DFT results

Within r2SCAN+U, YCr(BO3)2 (R-3, rhombohedral) is found to have a formation enthalpy of -2.99 eV per atom.
Within GGA-PBE, the Ce-Ga compound Ce3Ga11 (Immm, orthorhombic) is found to have a formation enthalpy of -0.46 eV per atom.
Within r2SCAN+U, Li2Fe2(SO4)2F3 (P1, triclinic) is found to have a formation enthalpy of -2.04 eV per atom.
Within r²SCAN, La2Ti3Si2O13 (P1) is found to have a formation enthalpy of -3.34 eV per atom.
the lithium beryllium hydride Li2BeH4 (Pnma, orthorhombic) was studied in r²SCAN, where its formation enthalpy equals -0.36 eV per atom.
Within r²SCAN, Pt8In2Si (P4/mmm) is found to have a formation enthalpy of -0.54 eV per atom.
the cesium cobalt oxide Cs4CoO3 (Imm2, orthorhombic) was studied in r²SCAN, where its formation enthalpy equals -1.17 eV per atom.
Rb3N2Br9 (P4/mmm, tetragonal) was studied in r²SCAN, where its formation enthalpy equals -0.85 eV per atom.
Within HSE06, the scandium gallium oxide Sc3GaO6 (Pna21, orthorhombic) is found to have a formation enthalpy of -3.27 eV per atom.
the rubidium gadolinium oxide Rb3Gd2O5 (Pm, monoclinic) was studied in r²SCAN, where its formation enthalpy equals -2.49 eV per atom.
the calcium lead sulfide Ca2PbS3 (Immm, orthorhombic) was studied in r²SCAN, where its formation enthalpy equals -1.84 eV per atom.
RbAgO (I4/mmm) was studied in r2SCAN+rVV10, where its formation enthalpy equals -0.86 eV per atom.